Simulation summary

* CuCrO2 [C2/m], +1% (001) biaxial strain: PBEsol net magnetic moment 0.00 μB per atom
* CrMoCSi [R3m]: LDA density of states within about 0.2 eV of the Fermi level 0.867 states/eV per atom, mean Fermi velocity 3.008 10⁵ m/s
* SnPbTe2 [R-3m]: MACE-MPA-0 (machine-learned potential) formation energy -0.37 eV per atom
* Y2PbSnO6 [R-3]: LDA lowest optical phonon at the zone centre (negative if imaginary) 74.71 cm⁻¹
* ordered Sn0.3Si0.7 [I-4m2], ε_[001] = -0.75%, uniaxial: r²SCAN density of states within about 0.2 eV of the Fermi level 0.120 states/eV per atom, energy relative to the unstrained cell 0.421 meV/atom, uniaxial stress, positive in tension -0.720 GPa
* SiO2 [P6_222]: r²SCAN mean electron effective mass 0.52 electron masses [expt.: SiO2 (amorphous): electron mass = 0.5 m_e (film, tunnelling effective mass, thermally grown thin oxide, Fowler-Nordheim tunnelling)]
* HfZrTiN3 [P3m1], +1.2% (0001) biaxial strain: r²SCAN density of states within about 0.2 eV of the Fermi level 0.350 states/eV per atom, energy relative to the unstrained cell 4.448 meV/atom, mean in-plane stress, positive in tension 5.563 GPa
* Cu3Ni [I4/mmm], ε_[100] = -2%, uniaxial: PBEsol volume 11.0 Å³ per atom